According to HSE06 on r2SCAN geometries, an extra Ru atom in amorphous As2Se3 (charge +2, Fermi level at mid-gap, mean over cells' lowest sites) (remark: not checked against measurements; a learned potential made the glass; the guest binds to a flaw of the glass in some cells) has an incorporation energy relative to an isolated Ru atom of -5.06 eV.

At the PBEsol on r2SCAN geometries level, antimony incorporated on the titanium sublattice in tetragonal dititanium nitride (#136) (remark: not checked against measurements; may not be converged with the cell's size) shows a heat of solution of antimony (references: bulk Sb and bulk Ti) of 4.28 eV.